Task: estimate the DFT-r2SCAN result for Mg<sub>6</sub>CdZnO<sub>8</sub> in P4/mmm.
Answer: valence-band hole effective mass within the ab plane 0.44 m0

Q: What does r2SCAN+U give for KNi<sub>3</sub>AlSi<sub>3</sub>O<sub>10</sub>(OH)<sub>2</sub> in P1?
A: The hole effective mass at 10° from the a axis is 2.2 m0 and the hole effective mass at 13° from the normal to the ac plane is 2.4 m0.

Q: What does r2SCAN+rVV10 give for Tl2ZnCl2F2 in C2/m?
A: The hole effective mass at 3° from the a axis is 0.80 m0, the m<sub>h</sub>* (3° from c*) is 1.6 m0 and the hole effective mass along [010] is 3.2 m0.

Task: estimate the DFT-r2SCAN result for FrRa2Nb3O10 in P4/mmm.
Answer: valence-band hole effective mass within the ab plane 1.9 m0

Q: What does DFT-r2SCAN give for Cs2K4Zn2O5 in C2/m?
A: The effective mass of holes in the [10−1] direction is 14 m0.

Task: estimate the DFT-r2SCAN result for barium hexahydroxostannate in P2<sub>1</sub>/c.
Answer: c-axis hole mass m<sub>h</sub>,c 4.9 m0 and hole effective mass along [010] 13 m0

Q: What does DFT-r2SCAN give for Be<sub>2</sub>SnGeAs<sub>4</sub> in I-4?
A: The valence-band hole effective mass within the ab plane is 0.28 m0 and the c-axis hole mass m<sub>h</sub>,c is 0.36 m0.

Q: What does r2SCAN+U give for Fr2LiMn3F12 in R-3?
A: The valence-band hole effective mass within the ab plane is 2.3 m0 and the c-axis hole mass m<sub>h</sub>,c is 8.9 m0.

Task: estimate the DFT-r2SCAN result for CsMgAcF<sub>6</sub> in Imma.
Answer: c-axis hole mass m<sub>h</sub>,c 9.2 m0, hole effective mass along the a axis 11 m0 and hole effective mass along [010] 21 m0

Task: estimate the DFT-r2SCAN result for Na<sub>3</sub>Sc<sub>2</sub>RuO<sub>6</sub> in C2/m.
Answer: hole effective mass at 6° from the a axis 2.9 m0, hole effective mass along [010] 4.1 m0 and m<sub>h</sub>* (6° from c*) 9.2 m0

Q: What does r2SCAN+rVV10 give for Na<sub>3</sub>AmCl<sub>6</sub> in R3?
A: The c-axis hole mass m<sub>h</sub>,c is 31 m0.

Q: What does r2SCAN+rVV10 give for In2SiSeS2 in P-1?
A: The hole effective mass along a direction 13° from [1−1−1] is 0.56 m0, the hole effective mass along a direction 12° from [01−1] is 0.78 m0 and the hole effective mass along a direction 15° from [111] is 2.4 m0.

Q: What does r2SCAN+rVV10 give for C12H17N3O7 in P-1?
A: The hole effective mass at 3° from the c axis is 18 m0.

Q: What does r2SCAN+U give for CaTiTa(PO<sub>4</sub>)<sub>3</sub> in R3c?
A: The valence-band hole effective mass within the ab plane is 18 m0 and the c-axis hole mass m<sub>h</sub>,c is 12 m0.

Task: estimate the DFT-r2SCAN result for KSn2(PO4)3 in R-3.
Answer: valence-band hole effective mass within the ab plane 22 m0 and c-axis hole mass m<sub>h</sub>,c 16 m0

Task: estimate the r2SCAN+rVV10 result for BaP<sub>2</sub> in C2/m.
Answer: hole effective mass at 14° from the c axis 0.19 m0, hole effective mass at 14° from the normal to the bc plane 1.5 m0 and hole effective mass along [010] 2.4 m0